Formula; Symmetry; System; Theory; Remark; Result
Ru3Ta5; P4/mmm; hafnium atom occupying a tantalum lattice site (Hf_Ta) (site 3 of 3), 1 in every 20 substituted; HSE06; -; density of states within about 0.4 eV of the Fermi energy 0.651 states/eV per atom
Au4RhY5(110) slab; P4/mmm; 10.0 Å slab; r2SCAN; -; workfunction 3.35 eV
AgPt3La2Ge4; C222; antimony atom occupying a germanium lattice site (Sb_Ge) (site 3 of 3), 1 in every 12 substituted; SOGGA; doubtful: it includes the strain energy of another functional's geometry; ΔE_sub -0.11 eV
BaO3(010) slab; Aea2; 14.3 Å slab; LDA; -; electron affinity 2.28 eV